DFT-r2SCAN predicts that TiNi$_5$Ge (space group No. 123) has a number of electrons in occupied 3d states per Ti atom of 2.9, a centroid of the occupied Ti 3d PDOS (E$_F$ = 0) of -3.10 eV, a number of electrons in occupied 3d states per Ni atom of 8.9, a centroid of the occupied Ni 3d PDOS (E$_F$ = 0) of -2.49 eV, a number of electrons in occupied 4s states per Ge atom of 1.5 and a centroid of the occupied Ge 4s PDOS (E$_F$ = 0) of -10.08 eV.
DFT-r2SCAN predicts that CaGa$_2$SnO$_6$ (space group No. 148) has an EFG V$_{zz}$ (Ca) of -3.91 ×10²¹ V/m², a quadrupole asymmetry parameter for calcium of 0.00, an absolute value of the nuclear quadrupole coupling constant of calcium of 3.86 MHz, a highest nuclear quadrupole resonance frequency of calcium of 0.826 MHz, an EFG V$_{zz}$ (Ga) of 4.99 ×10²¹ V/m² and a quadrupole asymmetry parameter for gallium of 0.00.
DFT-HSE06 predicts that Li$_3$Cr$_2$(CO$_3$)$_2$(PO$_4$)$_2$ (space group No. 1) has a calculated minimum direct energy gap of 0.95 eV.
DFT-r2SCAN predicts that Zr$_3$Ru$_5$Si$_2$ (space group No. 127) has an imaginary part of the interband dielectric function at 3 eV of 22 and an imaginary part of the interband dielectric function at 5 eV of 15.
r2SCAN+rVV10 predicts that Sr$_2$Pd$_2$Bi (space group No. 71) has a real part of the dielectric function at 633 nm of 6.5 and an imaginary part of the dielectric function at 633 nm of 17.
r2SCAN+rVV10 gives C$_{24}$H$_{26}$Br$_2$Si$_2$ (space group No. 2) a m$_h$* (10° from a) of 1.9 m_0, a m$_h$* (5° from b) of 11 m_0 and an effective hole mass along the ab-plane normal of 39 m_0.
DFT-r2SCAN gives SnAs$_3$ (space group No. 25) a first-neighbor distance r(As–As) of 2.52 Å and a Sn–As nearest-neighbor distance of 2.69 Å.
r2SCAN+rVV10 predicts that C$_{13}$H$_{13}$N$_3$O$_3$ (space group No. 2) has an effective mass m$_n$* for electrons 21° away from [11$\bar{1}$] of 3.2 m_0 and an effective mass m$_n$* for electrons 12° away from [1$\bar{1}$1] of 38 m_0.